1. Au2BaP4 [No. 70], Sn substitutional on P (Sn_{P}), substituted fraction x = 1/16: PET-OMat-S (machine-learned potential) substitution energy 0.88 eV
2. Mo5B2P [Fmmm], As substituting for P, 1 in 4: HSE06 substitution energy 1.14 eV
3. geikielite (magnesium titanium trioxide) [No. 148], Cu substitutional on Ti (Cu_{Ti}), substituted fraction x = 1/14: SevenNet-l3i5 (machine-learned potential) substitution energy 9.26 eV
4. MgPbSe2 [C2/m], S substituting for Se (next to 3 Mg and 3 Pb), 1 in 16: SevenNet-l3i5 (machine-learned potential) substitution energy -0.19 eV
5. Ca3AsClBr2 [No. 123], Sb substitutional on As (Sb_{As}), substituted fraction x = 1/4: GGA-PBEsol substitution energy 0.74 eV
6. SnZrScC [No. 164], Nb substitutional on Sc (Nb_{Sc}), substituted fraction x = 1/8: SOGGA (remark: doubtful: it includes the strain energy of another functional's geometry) substitution energy -0.10 eV
7. ordered Ga0.5Al0.5Sb [No. 122], Hg substitutional on Al (Hg_{Al}), substituted fraction x = 1/10: PET-OMat-S (machine-learned potential) substitution energy 0.72 eV
8. Hf2VTe6 [P-1], In substituting for V, 1 in 4: MS-PBEl (remark: doubtful: it includes the strain energy of another functional's geometry) substitution energy 1.13 eV
9. ordered Mg0.5Cd0.25Zn0.25O [No. 115], Ag substitutional on Zn (Ag_{Zn}), substituted fraction x = 1/8: r2SCAN+D3(BJ) substitution energy 4.19 eV
10. A15 PdV3, Pt substitutional on vanadium (Pt_{V}), substituted fraction x = 1/24: r²SCAN substitution energy -1.00 eV
11. ordered TiS0.5Te1.5 [No. 6], Bi substitutional on Te (Bi_{Te}) (site 2 of 3), substituted fraction x = 1/12: vdW-DF-cx (remark: doubtful: it includes the strain energy of another functional's geometry) substitution energy 1.28 eV
12. yttrium tetraboride [No. 127], Zr substitutional on Y (Zr_{Y}), substituted fraction x = 1/8: PET-OMAD-S (machine-learned potential) substitution energy 0.96 eV
13. ordered ZnS0.625Te0.375 [No. 156], Hg substitutional on Zn (Hg_{Zn}) (site 6 of 8), substituted fraction x = 1/32: SCAN+rVV10 (remark: doubtful: it includes the strain energy of another functional's geometry) substitution energy 1.41 eV
14. ZnAs2 [P21/c], Sb substituting for Zn (site 2 of 2), 1 in 8: PET-MAD-S 1.6+D3(BJ) (machine-learned potential) substitution energy 2.34 eV
15. tetragonal SrTiO3, K incorporated on the Ti sublattice, substitution level 1/8: HSE06 substitution energy 15.05 eV
16. ordered Ge0.0625Si0.9375 [No. 146], Al substitutional on Si (Al_{Si}) (site 5 of 7), substituted fraction x = 1/30: r2SCAN-L (remark: doubtful: it includes the strain energy of another functional's geometry) substitution energy 0.31 eV
17. GaMoNbTi [No. 99], Pb substitutional on Ga (Pb_{Ga}), substituted fraction x = 1/8: r2SCAN+SOC substitution energy 1.54 eV
18. GeSi7C7Sn [No. 156], In substitutional on Si (In_{Si}) (site 4 of 7), substituted fraction x = 1/21: AM05 (remark: doubtful: it includes the strain energy of another functional's geometry) substitution energy 0.43 eV
19. CoRuV6 [No. 200], Ir substitutional on Co (Ir_{Co}), substituted fraction x = 1/4: LDA (remark: doubtful: it includes the strain energy of another functional's geometry) substitution energy -1.16 eV
20. Fe2RuBa3O9 [No. 164], Re substitutional on Fe (Re_{Fe}), substituted fraction x = 1/4: r2SCAN+rVV10 substitution energy -2.25 eV
21. Pt3Fe [No. 123], Cr substitutional on Fe (Cr_{Fe}), substituted fraction x = 1/8: GGA-PBEsol substitution energy -0.07 eV
22. Al8PAs5Sb2 [Cm], Zn substituting for Al (site 3 of 8), 1 in 24: MACE-MPA-0 (machine-learned potential) substitution energy 0.85 eV
23. Al6Fe [No. 63], Co substitutional on Al (Co_{Al}) (site 3 of 3), substituted fraction x = 1/24: PET-OMat-S (machine-learned potential) substitution energy 0.27 eV
24. BiSrO2Br [No. 11], Sb substitutional on Bi (Sb_{Bi}), substituted fraction x = 1/6: HSE06 substitution energy -0.34 eV